First-principles data

At the hybrid DFT (HSE06) level, the (10-10) surface of MgPb2Se3 in P-3m1 (7.2 Å film) shows an average distance from each atom to its closest neighbor of 2.680 Å, a film thickness t from the outermost nuclear positions of 7.455 Å and a shortest nearest-neighbor distance of 2.441 Å.

At the hybrid DFT (HSE06) level, the (100) surface of NaMg2AlS4 in I-42m (12.0 Å film) shows an average distance from each atom to its closest neighbor of 2.351 Å, a film thickness t from the outermost nuclear positions of 11.62 Å and a shortest nearest-neighbor distance of 2.194 Å.

According to DFT (r2SCAN), the (11-20) facet of Ru2IrCo in P-6m2 (slab thickness = 5.3 Å) has an average distance from each atom to its closest neighbor of 2.508 Å, a film thickness t from the outermost nuclear positions of 3.937 Å and a shortest nearest-neighbor distance of 2.429 Å.

At the DFT (r2SCAN) level, the (001) facet of La2GaTe in Cmcm (slab thickness = 4.4 Å) shows an average distance from each atom to its closest neighbor of 2.929 Å, a film thickness t from the outermost nuclear positions of 2.853 Å and a shortest nearest-neighbor distance of 2.565 Å.

At the hybrid DFT (HSE06) level, the (010) facet of ordered Mg0.5Cd0.25Zn0.25O in Cm (slab thickness = 5.0 Å) shows an average distance from each atom to its closest neighbor of 1.934 Å, a film thickness t from the outermost nuclear positions of 3.548 Å and a shortest nearest-neighbor distance of 1.871 Å.

According to hybrid DFT (HSE06), the (100) facet of GaAl2PSb2 in Imm2 (slab thickness = 10.5 Å) has an average distance from each atom to its closest neighbor of 2.453 Å, a film thickness t from the outermost nuclear positions of 9.043 Å and a shortest nearest-neighbor distance of 2.313 Å.

According to r2SCAN+rVV10, a two-dimensional crystal of Ca2MnI6 in P-31m (2L) has an average distance from each atom to its closest neighbor of 2.976 Å, a thickness d from the bottommost to the topmost atom of 10.44 Å and an average interlayer spacing of 6.975 Å.

At the DFT (r2SCAN) level, the (11-20) facet of Ti2TaMo3 in P3m1 (slab thickness = 6.8 Å) shows an average distance from each atom to its closest neighbor of 2.655 Å, a film thickness t from the outermost nuclear positions of 4.626 Å and a shortest nearest-neighbor distance of 2.640 Å.

According to DFT (PBEsol), the (100) facet of Cs3VO2S2 in Imm2 (slab thickness = 9.8 Å) has an average distance from each atom to its closest neighbor of 2.244 Å, a film thickness t from the outermost nuclear positions of 7.362 Å and a shortest nearest-neighbor distance of 1.656 Å.

According to hybrid DFT (HSE06), the (010) facet of Pb3Zn2S5 in C2/m (slab thickness = 4.1 Å) has an average distance from each atom to its closest neighbor of 2.391 Å, a film thickness t from the outermost nuclear positions of 3.334 Å and a shortest nearest-neighbor distance of 2.250 Å.

According to r2SCAN+D3(BJ), a two-dimensional crystal of TaPt2S3Se3 in Cm (thickness 1 layer) has an average distance from each atom to its closest neighbor of 2.412 Å, a thickness d from the bottommost to the topmost atom of 3.099 Å, a unit-cell parameter a of 3.537 Å and a cell parameter along the b axis of 18.23 Å.

According to hybrid DFT (HSE06), the (11-20) facet of lanthanum lutetium oxide in P63/mmc (slab thickness = 5.7 Å) has an average distance from each atom to its closest neighbor of 2.170 Å, a film thickness t from the outermost nuclear positions of 3.750 Å and a shortest nearest-neighbor distance of 2.048 Å.

According to DFT (r2SCAN), the (10-11) facet of HfTi6Sn4 in R-3m (slab thickness = 4.8 Å) has an average distance from each atom to its closest neighbor of 2.636 Å, a film thickness t from the outermost nuclear positions of 2.839 Å and a shortest nearest-neighbor distance of 2.303 Å.

According to DFT (r2SCAN), the (010) surface of Sr5AgO6 in C2/m (10.5 Å film) has an average distance from each atom to its closest neighbor of 2.363 Å, a film thickness t from the outermost nuclear positions of 8.636 Å and a shortest nearest-neighbor distance of 2.217 Å.

At the DFT (r2SCAN) level, the (100) facet of BaRuIrAs2 in I-4m2 (slab thickness = 4.1 Å) shows an average distance from each atom to its closest neighbor of 2.552 Å, a film thickness t from the outermost nuclear positions of 4.153 Å and a shortest nearest-neighbor distance of 2.351 Å.

At the DFT (r2SCAN) level, the (010) surface of Ge6SiC in Cm (5.6 Å film) shows an average distance from each atom to its closest neighbor of 2.200 Å, a film thickness t from the outermost nuclear positions of 4.878 Å and a shortest nearest-neighbor distance of 1.868 Å.

At the rVV10 level, a two-dimensional crystal of TeSeF in P-1 (2L) shows an average distance from each atom to its closest neighbor of 2.431 Å, a thickness d from the bottommost to the topmost atom of 8.716 Å and an average interlayer spacing of 5.269 Å.

At the DFT (r2SCAN) level, the (110) facet of BaRu2O8 in C2/m (slab thickness = 14.1 Å) shows an average distance from each atom to its closest neighbor of 1.816 Å, a film thickness t from the outermost nuclear positions of 13.30 Å and a shortest nearest-neighbor distance of 1.709 Å.

At the hybrid DFT (HSE06) level, the (11-20) facet of Cs2K2HgSb2 in R-3m (slab thickness = 9.1 Å) shows an average distance from each atom to its closest neighbor of 3.236 Å, a film thickness t from the outermost nuclear positions of 6.905 Å and a shortest nearest-neighbor distance of 2.663 Å.

According to DFT (PBEsol), the (11-20) facet of Gd2Tl in P63/mmc (slab thickness = 5.4 Å) has an average distance from each atom to its closest neighbor of 3.194 Å, a film thickness t from the outermost nuclear positions of 3.375 Å and a shortest nearest-neighbor distance of 3.149 Å.

According to DFT (r2SCAN), the (010) facet of Ag3BrI2 in Imm2 (slab thickness = 13.5 Å) has an average distance from each atom to its closest neighbor of 2.722 Å, a film thickness t from the outermost nuclear positions of 11.49 Å and a shortest nearest-neighbor distance of 2.682 Å.

At the DFT (r2SCAN) level, the (010) facet of Sc5HfN6 in C2/m (slab thickness = 4.7 Å) shows an average distance from each atom to its closest neighbor of 2.184 Å, a film thickness t from the outermost nuclear positions of 3.020 Å and a shortest nearest-neighbor distance of 2.169 Å.

At the DFT (r2SCAN) level, the (100) facet of SrPd2Sb in Pnma (slab thickness = 11.6 Å) shows an average distance from each atom to its closest neighbor of 2.760 Å, a film thickness t from the outermost nuclear positions of 10.09 Å and a shortest nearest-neighbor distance of 2.633 Å.

At the DFT (PBEsol) level, the (110) facet of NbWGe4 in C2/m (slab thickness = 6.2 Å) shows an average distance from each atom to its closest neighbor of 2.635 Å, a film thickness t from the outermost nuclear positions of 5.037 Å and a shortest nearest-neighbor distance of 2.621 Å.

According to DFT (r2SCAN), the (100) facet of ScGeSe in P4/nmm (slab thickness = 9.2 Å) has an average distance from each atom to its closest neighbor of 2.612 Å, a film thickness t from the outermost nuclear positions of 7.843 Å and a shortest nearest-neighbor distance of 2.489 Å.

According to DFT (r2SCAN), the (110) facet of Hf3MnN in Cmcm (slab thickness = 9.3 Å) (remark: doubtful) has an average distance from each atom to its closest neighbor of 2.288 Å, a film thickness t from the outermost nuclear positions of 8.433 Å and a shortest nearest-neighbor distance of 2.113 Å.

At the hybrid DFT (HSE06) level, the (010) surface of Mg2Zn3S4Se in Cm (5.9 Å film) shows an average distance from each atom to its closest neighbor of 2.325 Å, a film thickness t from the outermost nuclear positions of 4.318 Å and a shortest nearest-neighbor distance of 2.258 Å.

According to r2SCAN+D3(BJ), a two-dimensional crystal of LaFI2 in P63/mmc (2L) has an average distance from each atom to its closest neighbor of 2.901 Å, a thickness d from the bottommost to the topmost atom of 12.34 Å and an average interlayer spacing of 7.885 Å.

At the DFT (PBEsol) level, the (010) facet of Co4Pt3Ni in Immm (slab thickness = 3.7 Å) shows an average distance from each atom to its closest neighbor of 2.428 Å, a film thickness t from the outermost nuclear positions of 2.103 Å and a shortest nearest-neighbor distance of 2.375 Å.

At the DFT (r2SCAN) level, the (11-20) facet of Ti4AlSnC2 in P-6m2 (slab thickness = 4.6 Å) shows an average distance from each atom to its closest neighbor of 2.221 Å, a film thickness t from the outermost nuclear positions of 3.166 Å and a shortest nearest-neighbor distance of 1.993 Å.

According to DFT (r2SCAN), the (110) facet of PdAgZnIn in F-43m (slab thickness = 9.0 Å) has an average distance from each atom to its closest neighbor of 2.705 Å, a film thickness t from the outermost nuclear positions of 7.742 Å and a shortest nearest-neighbor distance of 2.586 Å.

At the DFT (r2SCAN) level, the (110) facet of Ti2WAl in Fm-3m (slab thickness = 6.7 Å) shows an average distance from each atom to its closest neighbor of 2.681 Å, a film thickness t from the outermost nuclear positions of 4.487 Å and a shortest nearest-neighbor distance of 2.615 Å.